{"formula": "cubic FeV₃", "sg": "Fm3̄m", "case": "isolated Cu solute atom", "xc": "r²SCAN", "solution energy of Cu [eV]": 0.45, "copper solution energy E_sol at saturation [eV]": 0.45, "relaxation volume of the Cu solute [Å^3]": 3.3, "solution enthalpy difference (at saturation minus from the element) [eV]": 0.00}
{"formula": "TiSi2", "sg": "Cmmm", "xc": "r²SCAN", "shear modulus G [GPa]": 111, "Young's modulus of elasticity [GPa]": 260, "measured": "TiSi2 (Fddd): shear modulus = 115 GPa, Young's modulus = 265 GPa"}
{"formula": "(112)-oriented tetragonal AlGa₂Ta surface", "sg": "I4/mmm", "xc": "r²SCAN", "work function Φ [eV]": 4.3}
{"formula": "orthorhombic SrTeSe₃", "sg": "P2₁2₁2₁", "xc": "r2SCAN+rVV10", "formation energy [eV/atom]": -1.0}